Simulation summary

PW91 gives cubic NiSi (Fm-3m, no. 225) (remark: doubtful: it includes the strain energy of another functional's geometry) a ΔE relative to P213 of 388.5 meV/atom.
TPSS gives B2 CoSi (remark: doubtful: it includes the strain energy of another functional's geometry) a ΔE relative to P213 of 176.1 meV/atom.
rSCAN predicts that hexagonal RuSi (P6_3/mmc, no. 194) (started as NiAs type) (remark: doubtful: it includes the strain energy of another functional's geometry) has a ΔE relative to P213 of 248.8 meV/atom.
DFT (LDA) predicts that hexagonal OsSi (P6_3/mmc, no. 194) (started as NiAs type) has a ΔE relative to P213 of 369.2 meV/atom.
TPSS gives cubic FeSi (Fm-3m, no. 225) (remark: not the ground state; doubtful: it includes the strain energy of another functional's geometry) a ΔE relative to P213 of 810.2 meV/atom.
Tersoff (force field) predicts that SiO2 (P6222) has a ΔE relative to P213 of -21.14 meV/atom.
DFT-PBE predicts that cubic RuGe (F-43m, no. 216) has a ΔE relative to P213 of 794.5 meV/atom.
SevenNet-l3i5 (machine-learned potential) predicts that cubic MnSi (Pm-3m, no. 221) has a ΔE relative to P213 of 83.41 meV/atom.
PET-OMat-S (machine-learned potential) gives MgPt (R-3m) a ΔE relative to P213 of 138.4 meV/atom.
MACE-MPA-0 (machine-learned potential) gives PtSi (Pmmn) a ΔE relative to P213 of -145.8 meV/atom.
DFT (LDA) gives NiAl (R-3m) (remark: doubtful: it includes the strain energy of another functional's geometry) a ΔE relative to P213 of 239.2 meV/atom.